When FeCo2Ni [P4/mmm, tetragonal] (-2% uniaxial strain along [100]) is calculated with DFT (LDA) (remark: doubtful), the electronic density of states near the Fermi level (within about 0.2 eV) is 1.071 states/eV per atom and the spin polarization ratio near the Fermi energy is -25.69 %.
We ran DFT (PBE) on InGaO3 [R32, rhombohedral] and found that its cell length a is 5.332 Å, its unit-cell edge length c is 14.08 Å, its density ρ is 6.683 g/cm³, its ⟨dNN⟩ is 2.053 Å, its minimum distance from Ga to its nearest neighbors is 2.002 Å and its maximum first-shell bond length around gallium is 2.102 Å.
We ran DFT (r2SCAN) on Ga2NP [P-3m1, trigonal] (at 3 GPa) and found that its electronic density of states near the Fermi level (within about 0.2 eV) is 0.255 states/eV per atom.
We ran Stillinger-Weber (force field) on CdHgZn2S4 [P3m1, trigonal] (+1% biaxial strain in the (0001) plane) and found that its strain energy per atom is 2.005 meV/atom and its average of the two in-plane principal stresses (tension taken as positive) is 1.421 GPa.
When Sc7V [P-6m2, hexagonal] is calculated with DFT (PBEsol), the electronic density of states near the Fermi level (within about 0.2 eV) is 1.840 states/eV per atom, the spin polarization ratio near the Fermi energy is 12.05 % and the max. atomic spin moment ms is 1.277 μB.
We ran hybrid DFT (HSE06) on RbNaO [P4/nmm, tetragonal] and found that its calculated direct gap Eg,dir is 2.130 eV.
We ran GFN1-xTB (tight binding) on Ga5AlN6 [R3, rhombohedral] and found that its frequency of the lowest Γ-point optical mode (negative values denote imaginary frequencies) is 99.28 1/cm.
When BaSrHf2O6 [Pmm2, orthorhombic] (+3% biaxial strain in the (100) plane, other dimensions held) is calculated with DFT (r2SCAN), the conduction-band effective mass is 0.59 m₀.
When ordered Mg0.75Zn0.25O [P21/m, monoclinic] is calculated with DFT (PBE), the V/N is 9.7 A^3/atom.
We ran SevenNet-l3i5 (machine-learned potential) on rutile GeO2 [P42/mnm] (-1.6% uniaxial strain along [100]) and found that its strain energy per atom is 1.368 meV/atom and its uniaxial tensile stress (negative in compression) is -2.809 GPa.
We ran PET-OMAD-S (machine-learned potential) on Sc3InAl2N6 [P3m1, trigonal] and found that its elastic constant C44 is 122.7 GPa.
When ordered Ba0.5Sr0.5O [P4/mmm, tetragonal] is calculated with DFT (r2SCAN), the E_form is -2.81 eV/atom.